First-principles data

At the HSE06 level, Te at a substitutional site neighboring Te at a substitutional site (Te_Si–Te_Si) in diamond cubic Si in No. 227 (charge +1, spin 1/2, about C3v symmetry, nucleus: Te with 3 Si at 2.56 to 2.57 Å, part of the defect, 2.56 Å from the atom with the most spin) (remark: probably depends on the cell's size; the isotropic part lacks core polarization; in a test radical the isotropic part was over 25% off the all-electron value) shows an isotropic ¹²⁵Te hyperfine coupling a of -1933 MHz and an axial ¹²⁵Te hyperfine coupling b (A∥ = a + 2b) of -47.4 MHz.